DFT results

Task: estimate the optPBE-vdW result for intermetallic CrCu7 (Fm-3m).
Answer: average DOS within approximately ±0.4 eV of the Fermi level 0.377 states/eV per atom, spin polarization near the Fermi level -5.86 % and largest local magnetic moment (spin contribution) 3.387 Bohr magnetons

Q: What does r2SCAN+D3(BJ)-ATM give for Zr substituting for Ca in Ca2RhAgN (P4/mmm) (1 in 12)?
A: The average DOS within approximately ±0.4 eV of the Fermi level is 0.378 states/eV per atom.